DFT results

[WC] Fe₂GaSi (No. 123): magnetic moment per atom = 0.0 Bohr magnetons per atom
[r2SCAN] L12 VPd₃, +4.5% strain along [001], no Poisson relaxation (remark: doubtful: the cells may be in different spin or electronic states, so their differences needn't come from the stated change): magnetic moment per atom = 0.4 Bohr magnetons per atom
[vdW-DF-cx] LaCrO₄ (No. 88), ↑↓↑↓ spin stacking of (001) planes: magnetic moment per atom = 0.0 Bohr magnetons per atom
[PBEsol] Co₆CuAg (No. 25), at a pressure of 7.5 GPa: magnetic moment per atom = 1.2 Bohr magnetons per atom